{"compound": "Pr(ClO3)3·2H2O", "space_group": "P212121", "method": "r2SCAN+rVV10", "mean Bader charge (Pr) [e]": 2.41, "mean Bader charge (H) [e]": 0.64, "mean Bader charge (Cl) [e]": 2.24, "mean Bader charge (O) [e]": -1.06}
{"compound": "YZnInTe3", "space_group": "Cmcm, no. 63", "method": "r2SCAN+rVV10", "electrons per atom (filled shells, Te 5s)": 1.8, "band centre from the valence band top (filled shells, Te 5s) [eV]": -11.16, "electrons per atom (filled shells, Te 5p)": 4.6, "band centre from the valence band top (filled shells, Te 5p) [eV]": -2.56}
{"compound": "C14H26NiO6", "space_group": "P-1", "method": "r2SCAN+rVV10", "elastic constant (C24) [GPa]": -1.9, "elastic constant (C25) [GPa]": -1.3, "elastic constant (C26) [GPa]": 1.3, "elastic constant (C34) [GPa]": 0.7, "elastic constant (C35) [GPa]": 2.5, "elastic constant (C36) [GPa]": -1.4}
{"compound": "La2Cu4Ge3As", "space_group": "P4mm, no. 99", "method": "r²SCAN", "energy of formation [eV per atom]": -0.64}